{"formula": "dried amorphous SiO2, with strained, exposed Si and 1.4 free OH per nm²", "case": "band of the symmetric Si-C stretch of CH3 bonded to Si (mixed with the motion of the slab's own bonds; symmetric Si-O stretch of O bonded to two Si; one mode per cell) at the reacting site after the step O-H* + SiMe3(NMe2) → O-SiMe3* + HNMe2, 1.5 nm² cell", "xc": "r2SCAN+rVV10", "remark": "one small patch, and a learned potential made the glass; the product may have lower forms", "average length of the stretching bonds [Å]": 1.859, "Cartesian harmonic force constant k coupling the two atoms along their bond [eV/Å²]": 15.4}
{"formula": "clean Ru(0001)", "case": "band of the Si-F stretch of F bonded to Si (the higher in wavenumber of 2 such; one mode per cell) at the reacting site before the step F* + SiF3* → SiF4 (earlier: SiF4 dissociates at its bond to F), 1.0 nm² cell", "xc": "GGA-PBEsol", "average length of the stretching bonds [Å]": 1.596}
{"formula": "β-Si3N4(0001) with 6.0 NH2 and 6.0 NH per nm²", "case": "band of the Si-N stretch of NH2 bonded to Hf and Si (the higher in wavenumber of 2 such; one mode per cell) at the reacting site after the step N-H* + N-Hf(NH2)3* → (N)2Hf(NH2)2* + NH3 (earlier: HfCl4 binds at N-H and loses Cl as HCl, then NH3 replaces the grafted group's Cl with NH2, releasing HCl (three times)), 1.5 nm² cell", "xc": "r2SCAN+rVV10", "remark": "the product may have lower forms", "average length of the stretching bonds [Å]": 1.751, "Cartesian harmonic force constant k coupling the two atoms along their bond [eV/Å²]": 18.0}